DFT results

La3Y2Sn3 (space group P63/mcm), neutral Y interstitial, 32-atom cell, from the pure elements; r²SCAN; E_form: 1.60 eV
Ca₂HfZr₃Ir₄ (space group C222); BEEF-vdW; formation energy: -0.70 eV/atom
Rb₂CaMgBi₂ (space group P-4m2); r²SCAN; length of lattice vector a: 5.197 angstrom; c: 8.729 angstrom
h-yttrium indate, C at the O position (site 3 of 4), 1/18 substitution; r²SCAN; length of lattice vector a: 6.318 angstrom; c: 12.38 angstrom; ⟨d⟩ from the doped site to its 4 NNs: 2.407 angstrom; atomic volume change ΔΩ/Ω0: 1.679 %
In2Al3P3As2 (space group Imm2), (010) surface, 8.1 Å film; r²SCAN+D3(BJ)-ATM; surface energy γ: 0.93 J m-2
Sn₄S₃Se₂Te₃ (space group P3m1), neutral missing Sn atom (site 2 of 4), 36 atoms per supercell; r²SCAN+D3(BJ); DOS within ~0.4 eV of EF: 0.164 states/eV per atom
KBC₄N₄ (space group I4₁/a), neutral missing C atom, 40 atoms per supercell, pure elements as reference; DFT-LDA (remark: doubtful: it includes the strain energy of another functional's geometry); E_form: 2.64 eV
As₃Se₄, Sb at the As position (site 1 of 2) in a sheet, 1/12 substitution; r²SCAN; work function: 4.53 eV
NdRu₂Si₂ (space group I4/mmm); HSE; DOS within ~0.4 eV of EF: 0.368 states/eV per atom; spin polarization near the Fermi level: -2.78 %; highest spin magnetic moment among all atomic sites: 3.041 μB [experiment: ordered moment 3.23 μB (for Nd, amplitude of sine-wave modulation, below 26 K, neutron diffraction)]
SrGe2I3Br3 (space group Cm); HSE (remark: doubtful: it includes the strain energy of another functional's geometry); ΔE_mix vs. C2/m SrGe₂Br₆ and C2/m SrGe₂I₆: 4.177 meV atom⁻¹
Na4La2TcReN8 (space group C2); GGA-PBEsol (remark: doubtful); harmonic average of the effective mass of holes over crystal directions: 2.176 m_0
MgCd₃S₃Se(010) surface (space group Cm), 10.3-Å-thick slab; MS1; electron affinity (EA): 3.82 eV
CsPH (space group P1), Ba at the Cs position (10-fold site), 1/12 substitution; PET-OMAD-S (machine-learned potential); substitutional energy: -0.73 eV
SmCd₂, thin (10-10)-oriented layer, ~9 Å thick, outermost Cd replaced by In; GGA-PBEsol; work function: 4.37 eV
MgCd₂ZnO₄ (space group Cm), N at the O position (site 6 of 8), N doping level: 6.25%; r²SCAN+D3(BJ); M_tot per cell: 1 μB; highest spin magnetic moment among all atomic sites: 0.641 μB
LiOsF₆ (space group R-3); HSE; atomic volume: 14.0 Å^3/atom